Calculated properties

[r2SCAN+rVV10] double perovskite Sr2AlSbO6: volume = 11.6 Å3/atom